First-principles data

[r2SCAN+rVV10] Ba2Bi (I4/mmm), (112) surface: work function φ = 2.5 eV